Simulation summary

| formula | symmetry | method | result |
|---|---|---|---|
| Fr$_2$YAgCl$_6$ | Fm-3m | r2SCAN+rVV10 | energy above the hull (EAH) 0.0 meV per atom; ρ 4.67 g/cm^3; DFT+SOC formation energy -2.213 eV atom⁻¹ |
| Ca4SiSb | P4/mmm | DFT-r2SCAN | modulus of elasticity in shear 24.5 GPa; Young's modulus E 60.6 GPa; Poisson's ratio 0.24; ρ 2.69 g/cm^3; bulk modulus −V(∂P/∂V) 38.6 GPa; universal anisotropy 0.34 |
| La$_2$Pt$_3$CuSn$_4$ | P-4m2 | DFT-r2SCAN | nearest-neighbour Pt–Sn distance 2.63 angstrom; nearest-neighbour Cu–Sn distance 2.66 angstrom; nearest-neighbour La–Pt distance 3.45 angstrom |
| C$_7$H$_{17}$CoF$_3$N$_5$O$_6$S | P2$_1$ | r2SCAN+rVV10 | energy above the hull (EAH) 179 meV per atom; cohesive energy of the solid 4.32 eV atom⁻¹; ρ 2.01 g/cm^3 |
| Y$_4$Mg$_3$Ir | P4/mmm | DFT-r2SCAN | ρλ along the worst axis 19.9 ×10⁻¹⁶ Ω m²; spin polarization of the current -4 % |
| Na$_2$UO$_2$Se$_2$ | C2/m | r2SCAN shifted to the HSE06 gap with spin–orbit coupling | calculated absorption edge offset above E$_g$ 0.13 eV; direct absorption edge (α = 10 μm⁻¹) 2.02 eV; direct optical absorption coefficient α at λ = 589 nm 12 per μm; limiting efficiency of a 0.5-micrometre-thick solar cell based on the direct absorption spectrum 24.9 % |
| Th$_2$Pd | I4/mcm | DFT-r2SCAN | average Bader charge of Th 0.69 e; average Bader charge of Pd -1.37 e |
| margarosanite (Ca$_2$PbSi$_3$O$_9$) | - | r2SCAN shifted to the HSE06 gap with spin–orbit coupling | index of refraction at 34° to the b-axis for a wavelength of 589 nm 1.79; principal refractive index at 589 nm (axis inclined 8° to c) 1.79; RI at 589 nm (vibration direction 45° from a) 1.82 |